NiWO4 [P2/c] by r²SCAN+DMFT at 600 K → share of one kind of magnetic ion in the states at the poorer edge of the gap by DMFT 7 %
Zr5TiN6 [P63/mcm, no. 193], (21-30) slab by r2SCAN → work function 3.0 eV